{"compound": "Co2CaP2 (100)", "space_group": "P4/nmm, No. 129", "system": "11.5 Å thin film", "method": "HSE06", "calculated bandgap [eV]": 0.00}
{"compound": "CdHgSe2", "space_group": "Cm", "system": "(010) surface, 4.3 Å film", "method": "PBEsol", "VBM depth below vacuum [eV]": 5.50}